Computed values

## Cs2NaLi2Br5 in P1, +3% uniaxial strain along [100], other dimensions held
PBEsol results
hole eff. mass (directional harmonic avg.): 1.829 m_0
energy relative to the unstrained structure: 0.901 meV per atom
longitudinal stress in uniaxial tension (+) or compression (−): 0.325 GPa

## CsLuCl2Br2 in R3m, at 2 GPa
rev-vdW-DF2 results
remark: doubtful
hole eff. mass (directional harmonic avg.): 1.303 m_0

## CaCuSbTe3 in P21/m, No. 11
PBEsol results
remark: doubtful
hole eff. mass (directional harmonic avg.): 0.614 m_0

## C16H22N2O4S in P1, No. 1, pressurized to 4 GPa
PBEsol+D3 results
hole eff. mass (directional harmonic avg.): 0.814 m_0

## In2Zn2O5 in P-3m1
rev-vdW-DF2 results
remark: doubtful
hole eff. mass (directional harmonic avg.): 1.711 m_0
ν_H: 0.360

## C12H12N2Te2 in P-1, No. 2, pressurized to 2 GPa
r²SCAN results
hole eff. mass (directional harmonic avg.): 0.951 m_0

## CaPbSn2O6 in Fm-3m, No. 225
r²SCAN results
remark: doubtful
hole eff. mass (directional harmonic avg.): 1.211 m_0

## SrNb2O6 in P-31m, -0.8% biaxial strain in the (0001) plane
r²SCAN results
remark: doubtful
hole eff. mass (directional harmonic avg.): 3.796 m_0

## RbK3I4 in Cmmm, No. 65
vdW-DF3-opt1 results
hole eff. mass (directional harmonic avg.): 0.951 m_0

## calcium pyrotantalate in Fd-3m, No. 227
LAK results
hole eff. mass (directional harmonic avg.): 1.777 m_0

## CdHgZn6Te8 in Cm, No. 8
r²SCAN results
hole eff. mass (directional harmonic avg.): 0.270 m_0

## Zn2CdBe4STe6 in Cm
r²SCAN results
remark: doubtful
hole eff. mass (directional harmonic avg.): 0.355 m_0

## Al6PAs5 in R3, No. 146
r²SCAN results
hole eff. mass (directional harmonic avg.): 0.358 m_0
median optical transition energy: 4.949 eV

## Na2BeSnP2 in P3m1
N12 results
hole eff. mass (directional harmonic avg.): 0.320 m_0
Voigt–Reuss–Hill shear modulus: 21.90 GPa
polycrystalline Young's modulus (Hill): 56.11 GPa
elastic stiffness c11: 127.4 GPa
elastic stiffness c12: 27.53 GPa

## Tl2MnSiS4 in I-42m, No. 121, using the Tl2MnSiSe4 cell parameters
PBEsol results
remark: doubtful
hole eff. mass (directional harmonic avg.): 1.548 m_0

## GaAl2As3 in P3m1, No. 156, under biaxial strain of +2.4% in the (0001) plane
MGGAC results
hole eff. mass (directional harmonic avg.): 0.302 m_0

## RbKPb2P2 in P3m1, No. 156, using the RbKPb2As2 cell parameters
MGGAC results
hole eff. mass (directional harmonic avg.): 0.638 m_0

## Ba3GeO5 in P-43m, No. 215
PBEsol results
remark: doubtful
hole eff. mass (directional harmonic avg.): 1.000 m_0

## MgMnO3 in Cmcm, No. 63
r²SCAN results
remark: not the ground state; doubtful
hole eff. mass (directional harmonic avg.): 3.569 m_0

## Ag2CdGeS3Te in Pc
r²SCAN results
remark: doubtful
hole eff. mass (directional harmonic avg.): 0.391 m_0

## MgLiCuSnSTe3 in P1, No. 1
rSCAN results
hole eff. mass (directional harmonic avg.): 0.469 m_0

## Ag3TlGa2Se6 in I-4, No. 82
r²SCAN results
hole eff. mass (directional harmonic avg.): 0.139 m_0

## KNaBeGeF6 in R3
PBEsol results
remark: doubtful
hole eff. mass (directional harmonic avg.): 6.574 m_0

## BaSrZrTiO6 in F-43m, No. 216, under uniaxial strain of +4.5% in the [001] direction, other dimensions fixed
GLLB-SC results
remark: doubtful
hole eff. mass (directional harmonic avg.): 1.628 m_0